[HSE06 hybrid DFT] Bi2GaZrVO9 [Cm]: calculated Eg (direct) = 2.80 eV, calculated band gap with SOC = 2.71 eV
[HSE06 hybrid DFT] HgAl2S4 [P-42c]: calculated Eg (direct) = 3.19 eV
[HSE06 hybrid DFT] CsKZn2O3 [Cm]: calculated Eg (direct) = 3.14 eV, calculated band gap with SOC = 3.14 eV, density = 4.82 g/cm^3, formation energy ΔEcp relative to the most competing phases = 42 meV atom⁻¹
[HSE06 hybrid DFT] ordered In0.5Al0.5S [C2/c]: calculated Eg (direct) = 2.35 eV, density = 3.29 g/cm^3, formation energy ΔEcp relative to the most competing phases = 49 meV atom⁻¹
[HSE06 hybrid DFT] Zn3MoN4 [P-43m]: calculated Eg (direct) = 3.18 eV, density = 5.96 g/cm^3
[HSE06 hybrid DFT] perovskite CaHfO3: calculated Eg (direct) = 6.15 eV, density = 6.96 g/cm^3, formation energy ΔEcp relative to the most competing phases = -34 meV atom⁻¹
[HSE06 hybrid DFT] Mg3In2Si3O12 [P21/c]: calculated Eg (direct) = 5.36 eV
[HSE06 hybrid DFT] AlSiS3 [R-3]: calculated Eg (direct) = 3.44 eV